We ran r²SCAN+rVV10 on cubic MgLaRh₄ (F4̄3m, No. 216) and found that its atomic volume is 17.4 Å³ per atom. When orthorhombic ordered Sn₀.₅Si₀.₅O₂ (Cmmm, No. 65) (+2% (010) biaxial strain) is calculated with PBEsol, the total energy per atom referenced to zero strain is 16.64 meV per atom and the average in-plane stress (σxx + σyy)/2 (tensile > 0) is 13.10 GPa. We ran r2SCAN on LiCdInSe3 (Cm) (+1.2% biaxial strain in the (001) plane) and found that its a-axis lattice constant is 14.26 Å, its lattice parameter b is 4.286 Å, its lattice constant c is 5.937 Å, its calculated density is 4.763 g/cm³, its average nearest-neighbor distance is 2.569 Å and its shortest Se–neighbor distance in the first coordination shell is 2.515 Å. We ran PBE0 on rhombohedral BaCa₂SeO₆ (R3̄, No. 148) (+2% biaxial strain in (0001), no Poisson relaxation) and found that its lowest ω_opt(Γ) (< 0 if imaginary) is 88.18 cm-1.